DFT results

HSE06 hybrid DFT gives an N atom (bonded to 1 H at 1.00 Å and 3 Ga at 1.96 Å; bonded to the added H; 1.4 Å into the GaN from the interface at the Ga face (0001) of GaN) at interstitial H (charge +1; 2.4 Å into the GaN from the interface at the Ga face (0001) of GaN) in a stack of fully strained Al₀.₂₅Ga₀.₇₅N epilayer on GaN(0001) (remark: one small model of the interface; the alloy is an ordered stand-in) an intrinsic-atomic-orbital (IAO) charge of N (ground state) of -0.79 e.